Calculated properties

| crystal | symmetry | case | theory | remark | result |
|---|---|---|---|---|---|
| Ca2Sn | P6_3/mmc | - | DFT (PBE) | - | density of states N(E) averaged over approximately E_F ± 0.2 eV 0.128 states/eV per atom |
| FePd2 | P-3m1 | - | DFT (PBE) | - | density of states N(E) averaged over approximately E_F ± 0.2 eV 0.787 states/eV per atom; average electron speed at the Fermi level 4.292 10⁵ m/s; spin polarisation in the vicinity of the Fermi level -63.68 %; maximum atom-resolved spin moment 3.104 μ_B |
| Mn2CoNi | P2/m | +1.2% biaxial strain in the (001) plane | r2SCAN meta-GGA | - | density of states N(E) averaged over approximately E_F ± 0.2 eV 1.589 states/eV per atom; average electron speed at the Fermi level 2.602 10⁵ m/s |
| Ti2GaAl | Cmmm | +1.5% uniaxial strain along [010] | DFT (PBE) | - | density of states N(E) averaged over approximately E_F ± 0.2 eV 0.860 states/eV per atom; average electron speed at the Fermi level 3.216 10⁵ m/s; E(ε) − E(0) 1.142 meV atom⁻¹; σ (uniaxial, tension positive) 1.815 GPa |
| bcc Mo | - | at 10 GPa | DFT (PBE) | - | density of states N(E) averaged over approximately E_F ± 0.2 eV 0.625 states/eV per atom; average electron speed at the Fermi level 8.041 10⁵ m/s |
| SnCdTe2 | R-3m | - | LDA (VWN) | - | density of states N(E) averaged over approximately E_F ± 0.2 eV 0.281 states/eV per atom; average electron speed at the Fermi level 6.388 10⁵ m/s |
| HgGeO3 | R32 | at 12 GPa | DFT-LDA | doubtful | density of states N(E) averaged over approximately E_F ± 0.2 eV 0.022 states/eV per atom |
| Mo2CoPtSi2 | R-3m | - | DFT-LDA | - | density of states N(E) averaged over approximately E_F ± 0.2 eV 0.822 states/eV per atom |
| Nb2Zr2N3 | I4/mmm | - | LDA (VWN) | - | density of states N(E) averaged over approximately E_F ± 0.2 eV 0.479 states/eV per atom |
| Pt4AgZnIn2 | P4/mmm | - | PW91 | - | density of states N(E) averaged over approximately E_F ± 0.2 eV 0.224 states/eV per atom |
| Ti2CSn MAX phase | - | +2.25% shear strain between [11-20] and [1-100] | r2SCAN meta-GGA | doubtful: the k-mesh, or the interpolation on it, may be too coarse | density of states N(E) averaged over approximately E_F ± 0.2 eV 0.445 states/eV per atom |
| CuTlO2 | R-3m | at 6 GPa | optB88-vdW | - | density of states N(E) averaged over approximately E_F ± 0.2 eV 0.879 states/eV per atom; average electron speed at the Fermi level 2.450 10⁵ m/s; maximum atom-resolved spin moment 0.000 μ_B |
| TaMoCo4 | F-43m | - | PBE+rVV10L | - | density of states N(E) averaged over approximately E_F ± 0.2 eV 1.726 states/eV per atom |
| FeSe | P4/nmm | -1.5% uniaxial strain along [110] | r2SCAN meta-GGA | doubtful | density of states N(E) averaged over approximately E_F ± 0.2 eV 0.749 states/eV per atom; average electron speed at the Fermi level 2.416 10⁵ m/s |
| AlCu | Pmmn | - | r2SCAN meta-GGA | - | density of states N(E) averaged over approximately E_F ± 0.2 eV 0.221 states/eV per atom; average electron speed at the Fermi level 8.819 10⁵ m/s |
| PtIrGeSi | Pm | - | DFT (PBEsol) | - | density of states N(E) averaged over approximately E_F ± 0.2 eV 0.154 states/eV per atom |